Formula & Space group & Functional & net magnetization [μB per atom] \\
\hline
Sr$_2$FeO$_3$H & Immm & HSE12s & 0.71 \\
PuB6 & P4/mmm & HSE06 hybrid DFT & 0.00 \\